Simulation summary

At the DFT-r2SCAN level, U4Al7Si5 in I4/mmm shows a closest Si–Si contact distance of 2.67 angstrom, a distance between the nearest aluminum and silicon atoms of 2.76 angstrom, a distance between the nearest uranium and silicon atoms of 2.85 angstrom and a closest Al–Al contact distance of 2.90 angstrom.
According to DFT-r2SCAN, La2PdP2 in P6_3/mmc has a distance between the nearest palladium and phosphorus atoms of 2.47 angstrom and a distance between the nearest lanthanum and phosphorus atoms of 3.03 angstrom.
According to DFT-r2SCAN, Li4UPu3Se8 in R-3m has a distance between the nearest lithium and selenium atoms of 2.88 angstrom, a distance between the nearest plutonium and selenium atoms of 2.92 angstrom and a distance between the nearest uranium and selenium atoms of 2.92 angstrom.
According to DFT-r2SCAN, Y3HfCo8 in R3m has a closest Co–Co contact distance of 2.44 angstrom, a distance between the nearest hafnium and cobalt atoms of 2.84 angstrom and a distance between the nearest yttrium and cobalt atoms of 2.85 angstrom.
According to r2SCAN+rVV10, C11H8Cl2N2OS in P-1 has a distance between the nearest carbon and chlorine atoms of 1.73 angstrom.
According to r2SCAN+rVV10, TlPa2S5 in I4/mcm has a distance between the nearest protactinium and sulfur atoms of 2.68 angstrom and a distance between the nearest thallium and sulfur atoms of 3.35 angstrom.
At the DFT-r2SCAN level, Ni2Pt9In in P4/mmm shows a distance between the nearest nickel and platinum atoms of 2.71 angstrom, a closest Pt–Pt contact distance of 2.71 angstrom and a distance between the nearest platinum and indium atoms of 2.76 angstrom.
According to DFT-r2SCAN, Mg6IrZn in I4/mmm has a distance between the nearest magnesium and iridium atoms of 2.73 angstrom, a distance between the nearest magnesium and zinc atoms of 2.73 angstrom and a closest Mg–Mg contact distance of 3.04 angstrom.